{"formula": "orthorhombic As1 Mg1 P1 Si1", "sg": "I2_12_12_1, #24", "case": "superlattice with a 1 + 1 repeat", "xc": "SCAN+rVV10", "E_form [eV/atom]": -0.45}